At the r²SCAN level, CsCo2As2 (space group P-3m1) shows a bulk modulus B0 of 48 GPa.
According to r2SCAN+U, orthorhombic V2WO8 (space group P212121) has a formation energy of -2.2 eV/atom.